| Formula | Symmetry | System | Theory | Remark | Result |
|---|---|---|---|---|---|
| TiW2C2 | Immm | - | HSE06 | - | density of states within about 0.2 eV of the Fermi energy 0.326 states/eV per atom; G_VRH 160.6 GPa; isotropic Young's modulus in the Voigt–Reuss–Hill (VRH) scheme 404.2 GPa; isotropic Poisson ratio (VRH) 0.258; longitudinal acoustic velocity (polycrystalline average) 6.255 km/s; transverse elastic wave velocity in the polycrystal 3.570 km/s |
| NbRuTi2 | P4/mmm | - | PBEsol | - | lowest zone-center optical phonon frequency (negative if imaginary) 148.2 cm^-1; basal-plane resistivity due to electron-phonon scattering at 300 K 23.30 uOhm cm; phonon-induced electrical resistivity in the c direction at 300 K 42.89 uOhm cm; electron-phonon mass enhancement parameter λ 0.808; mean free path le of conduction electrons at 300 K 3.656 nm |
| BeHgMg2S4 | R3m | - | HSE06 | without LO-TO splitting | top zone-centre optical mode 608 cm^-1 |
| L12 Pt3Sn | Pm-3m | (111)-plane biaxial strain: -0.5% | vdW-DF-C09 | - | lowest zone-center optical phonon frequency (negative if imaginary) 87.75 cm^-1 |